Calculated properties

Calculations on PdBaPO6 (space group P312, trigonal) with DFT (r2SCAN) yield a lowest Γ-point phonon frequency excluding acoustic modes (imaginary reported as negative) of 93.77 1/cm. With DFT (r2SCAN), we obtain for A15 V3Si (space group Pm-3n, cubic) (uniaxially strained by -3% along [110]) a lowest Γ-point phonon frequency excluding acoustic modes (imaginary reported as negative) of 129.4 1/cm. With PET-OMAD-S (machine-learned potential), we obtain for Ni2Sc2Ge (space group Immm, orthorhombic) a lowest Γ-point phonon frequency excluding acoustic modes (imaginary reported as negative) of 100.4 1/cm. Calculations on PbSn3Si2 (space group Imm2, orthorhombic) with DFT-PBEsol yield a lowest Γ-point phonon frequency excluding acoustic modes (imaginary reported as negative) of 29.61 1/cm. With WC, we obtain for CaCdF4 (space group I41/amd) a lowest Γ-point phonon frequency excluding acoustic modes (imaginary reported as negative) of 91.99 1/cm. Calculations on Mg5CdZn4Sn2 (space group I4/mmm) (+0.8% biaxial strain in the (001) plane) with DFT (r2SCAN) yield a lowest Γ-point phonon frequency excluding acoustic modes (imaginary reported as negative) of 24.74 1/cm. With DFT-PBEsol, we obtain for BaCaAg4S4 (space group C2/m) a lowest Γ-point phonon frequency excluding acoustic modes (imaginary reported as negative) of 45.18 1/cm. With SevenNet-0+D3(BJ) (machine-learned potential), we obtain for SbSeCl (space group P21/m, monoclinic) (cell parameters taken from AsSeCl) (remark: doubtful: it relaxed to a cell whose proportions differ from the given one's by over 8%) a lowest Γ-point phonon frequency excluding acoustic modes (imaginary reported as negative) of 44.19 1/cm. With rVV10, we obtain for Pt3HfS8 (space group P-3m1, trigonal) (-3% biaxial strain parallel to (0001)) a lowest Γ-point phonon frequency excluding acoustic modes (imaginary reported as negative) of 20.67 1/cm. With HISS+SOC, we obtain for TiO (space group P-6m2, hexagonal) a lowest Γ-point phonon frequency excluding acoustic modes (imaginary reported as negative) of 478.8 1/cm. Calculations on ZnMgCd4Se5Te (space group Cm, monoclinic) (-2% biaxial strain parallel to (001)) with DFT (r2SCAN) yield a lowest Γ-point phonon frequency excluding acoustic modes (imaginary reported as negative) of 31.64 1/cm. Calculations on Zn3AuLa (space group I4mm, tetragonal) with PET-OMAD-S (machine-learned potential) yield a lowest Γ-point phonon frequency excluding acoustic modes (imaginary reported as negative) of 66.49 1/cm.